Computed values

| formula | space group | system | theory | remark | result |
|---|---|---|---|---|---|
| Zr2TaSe5Te | Cm | sheet, 1 layer | HSE06+D3(BJ) | - | DOS near EF (about ±0.2 eV) 0.275 states/eV per atom |
| Cu4ZnAl | C2/m | (010) surface, 3.5 Å film | HSE06 | doubtful | DOS near EF (about ±0.2 eV) 0.430 states/eV per atom |
| LaYBiTe | R3m | (11-20) surface, 9.0 Å film | PBEsol | - | DOS near EF (about ±0.2 eV) 0.570 states/eV per atom |
| SrCaAu2Zn2 | P-3m1 | (11-20) surface, 11.3 Å film | r2SCAN+SOC | - | DOS near EF (about ±0.2 eV) 0.522 states/eV per atom |
| vanadium chromium iridium silicide VCrIrSi | F-43m, no. 216 | (110) facet, film thickness 4.1 Å | r2SCAN | doubtful | DOS near EF (about ±0.2 eV) 0.599 states/eV per atom; spin polarization near the Fermi level -28.20 %; largest atomic spin magnetic moment 3.137 Bohr magnetons |
| HfIn2 | I41/amd | (001) surface, 13.4 Å film | PBEsol | - | DOS near EF (about ±0.2 eV) 0.425 states/eV per atom |
| Sc3Au2Cu intermetallic | P4/mmm, no. 123 | (110) facet, film thickness 9.4 Å | PBEsol | - | DOS near EF (about ±0.2 eV) 0.928 states/eV per atom |
| HfCu2 | P6/mmm | (11-20) surface, 6.3 Å film | vdW-DF3-opt2 | - | DOS near EF (about ±0.2 eV) 1.047 states/eV per atom |
| Cr2PdTe6 | P-31m | - | MS-B86bl | - | DOS near EF (about ±0.2 eV) 0.379 states/eV per atom; spin polarization near the Fermi level 15.96 %; largest atomic spin magnetic moment 2.974 Bohr magnetons |
| Nb2RuAl3 | P63/mmc | (10-10) surface, 8.9 Å film | PBEsol | - | DOS near EF (about ±0.2 eV) 0.620 states/eV per atom |
| CrRh2 intermetallic | P-62m, no. 189 | (10-10) facet, film thickness 6.1 Å | r2SCAN | doubtful | DOS near EF (about ±0.2 eV) 1.107 states/eV per atom; spin polarization near the Fermi level 53.82 %; largest atomic spin magnetic moment 3.455 Bohr magnetons |
| Ta2NbRu2Cu intermetallic | P4mm, no. 99 | (110) facet, film thickness 4.3 Å | r2SCAN | - | DOS near EF (about ±0.2 eV) 0.961 states/eV per atom |